compound & space group & system & method & remark & isotropic HFCC of ²⁹Si [MHz] & ²⁹Si anisotropic hyperfine parameter b (with A∥ = a + 2b) [MHz] \\
\hline
4H-silicon carbide & P6$_{3}$mc, No. 186 & cobalt atom occupying a silicon lattice site (CoSi), 4H polytype, charge -2, spin 3/2, on the hexagonal site of Si, about C3v symmetry, nucleus: Si with 4 C at 1.82 to 1.91 Å, 3.07 Å from the atom with the most spin, mean of 3 alike & r2SCAN on HSE06 geometries & the isotropic part lacks core polarization & -4.47 & -0.51 \\